SCAN run on Al4N3P (space group I-42m, no. 121), in the Ga4N3P lattice finished: calculated electronic band gap = 1.4 eV
HISS run on VTiCN (space group R3m, no. 160) finished: near-Fermi-level density of states (DOS, window half-width ≈ 0.2 eV) = 0.281 states/eV per atom, mean magnitude of the group velocity on the Fermi surface = 6.058 10⁵ m/s
PET-MAD-S 1.6 (machine-learned potential) run on beta-MoGe2, -3.6% uniaxial strain parallel to [100] finished: softest optical mode frequency at q = 0 (negative if unstable) = 187.3 cm-1
DFT-PBEsol run on TiRhNi2 (space group I4/mmm, no. 139), in the TiRhCu2 lattice finished: softest optical mode frequency at q = 0 (negative if unstable) = 142.9 cm-1
PET-OMAD-S (machine-learned potential) run on HfSiC2 (space group Pmc21, no. 26), (001) biaxial strain, ε = -1.2% finished: mean atomic volume = 12 Å3/atom
PBEsol+DMFT run on MnPd2Pb (space group Fm-3m) finished: maximum PM-phase persistent d-shell moment = 4.026 μ_B, maximum instantaneous local moment of a d shell = 4.096 μ_B
AFQMC run on MgZn2As2 (space group P-3m1, no. 164) finished: atomization energy per atom = 2.380 eV per atom
DFT-r2SCAN run on Ta5V (space group P4/mmm, no. 123), +3% uniaxial strain parallel to [110] finished: mean atomic volume = 17 Å3/atom